Simulation summary

crystal, case, functional, remark, O-O distance at the transition state (a bond that the reaction breaks) [Å], lower bound on the transition state's imaginary frequency [cm-1]
dimer-reconstructed Si(100)-(2×1) surface with each dimer atom capped by one H, "etch step H2O2(g) → H2O (near the surface, with no covalent bond to it) + O (on its neighbour Si and the site's own Si), with the surface's Si-Si (the named bond) parted (the first reaction of H2O2 near the Si-Si back bond of (*Si)2(*SiH)SiF), 1.18 nm² cell", r2SCAN+rVV10, -, 1.66, 382
"Si0.5Ge0.5(100)-(2×1), with one H on each dimer atom", "etch step H2O2(g) → H2O (near the surface, with no covalent bond to it) + O (on its neighbour Si and a further Si), with the surface's Si-Si parted (the first reaction of H2O2 near the Ge-Si back bond of (*Si)2(*SiH)GeH), at a site where one Si atom starts bonded to Si at 2.35, Ge at 2.38, Ge at 2.40, Ge at 2.41 Å, 1.22 nm² cell", r2SCAN+rVV10, one random arrangement of the alloy, 1.70, 385